| Crystal | Space group | Case | Functional | Remark | Result | measured |
|---|---|---|---|---|---|---|
| AuFe | R-3m | alternating spin-up and spin-down (11-20) planes | DFT-PBEsol | - | volume 15 A^3/atom | - |
| CdMgZn2Ca2Ba | R3m | - | DFT (LDA) | doubtful: it includes the strain energy of another functional's geometry | formation energy from the elements -0.1 eV per atom | - |
| C14H14Cl2HgN2O | P-1 | 3 GPa | vdW-DF3-opt1 | - | me* 2.24 m₀ | - |
| FeMnGe2 | P4/mmm | - | DFT (LDA) | doubtful: it includes the strain energy of another functional's geometry | formation energy from the elements 0.0 eV per atom | - |
| NbScCaRaO6 | F-43m | - | DFT-HSE06 | - | calculated smallest valence-to-conduction band gap at the same k-point 4.327 eV | - |
| CaN6 | Fddd | ε_biax = -3.6% in the (100) plane, all other strains zero | B3PW91 | - | calculated smallest valence-to-conduction band gap at the same k-point 5.036 eV | - |
| V2TaGe2 | P4/mbm | - | DFT-PBEsol | doubtful: two programs disagree under PBEsol | extinction coefficient κ (λ = 589 nm) 3.117 | - |
| FeSi-type chromium monosilicide | - | - | M06-SX | - | calculated VBM–CBM gap 0.0 eV | band gap = 0 eV (metallic, no gap) |
| Hg3Pb3S2Se4 | Cm | - | DFT-PBEsol | - | me* 0.29 m₀ | - |
| AlYCl6 | C2 | biaxially strained by +1% in the (001) plane | r2SCAN+D3(BJ) | - | calculated VBM–CBM gap 5.0 eV | - |
| AsP3 | R3m | biaxially strained by -0.75% in the (0001) plane | rev-vdW-DF2 | doubtful: it relaxed to a cell whose proportions differ from the given one's by over 8% | volume 20 A^3/atom | - |
| CaZn2Ga | R-3m | - | DFT-HSE06 | doubtful | average vF 7.968 10⁵ m/s | - |